Within rVV10, Sn5Te7 (P-3m1) is found to have a D(E) averaged from about 0.4 eV below to about 0.4 eV above E_F of 0.599 states/eV per atom.

Titanium-site gold (Au(Ti)) in 1T-titanium diselenide (1 of 9 replaced) was studied in r²SCAN+D3(BJ), where its D(E) averaged from about 0.4 eV below to about 0.4 eV above E_F equals 0.362 states/eV per atom.

Within HSE, Ag substituting for Au in Hf2AuN (P63/mmc) (1 in 8) is found to have a D(E) averaged from about 0.4 eV below to about 0.4 eV above E_F of 0.338 states/eV per atom.

Within r²SCAN, a neutral tantalum antisite on the aluminum site (Ta(Al)) in Ta5AlSi2 (I4/mcm) (calculated in a cell of 32 atoms) is found to have a D(E) averaged from about 0.4 eV below to about 0.4 eV above E_F of 0.344 states/eV per atom.